compound; space group; method; net magnetic moment [μB/atom]
Cu2MgO4; P42/m; r2SCAN; 0.00